harmonic transition-state theory on r²SCAN+rVV10//rev-vdW-DF2 predicts that MoF5* dissociation to MoF4* + F* on Al/Mo(110) with 14.3 Al atoms/nm² (supercell area of 1.12 nm²) (remark: the same calculation in rev-vdW-DF2 missed its lab check on clean surfaces' barriers; may be too fast, as any rise to the separated fragments isn't counted) has a base-10 logarithm of the reactive sticking coefficient at 300 °C of 0.0.
harmonic transition-state theory on optB88-vdW//rev-vdW-DF2 gives the reaction HCOOH* → HCOO* + H* on Ru(0001) precovered with 0.6 cymene per nm² (1.59 nm² cell, cymene: p-cymene) (remark: the same calculation in rev-vdW-DF2 missed its lab check on clean surfaces' barriers; any barrier to entering the layer is left out) a log10 of the reactive sticking probability at 300 °C, assuming no blocking by the layer of 0.0.